First-principles data

the gas-phase reaction InMe2(OiPr) → InMe(OiPr) + Me; PBE0-D3(BJ) (remark: not checked against measurements); ΔH_diss(298 K) of the bond: 248.6 kJ/mol; ΔS_rxn at 298 K and 1 bar: 144 J/(mol K)
amorphous In-Ga-Zn oxide (In:Ga:Zn = 4:2:3), O atom (bonded to 1 In and 3 Zn; 3.28 Å from the defect) at an O vacancy holding one H (charge +1; as H on metal; the missing O was bonded to 1 In, 1 Ga and 1 Zn; nearest metals Ga at 1.9 Å, Zn at 2.3 Å, In at 2.6 Å, Zn at 3.0 Å and In at 3.5 Å); LAK on r2SCAN geometries (remark: such values missed their lab check; a learned potential made the glass); ¹⁷O NMR quadrupolar coupling parameter C_Q: 0.92 MHz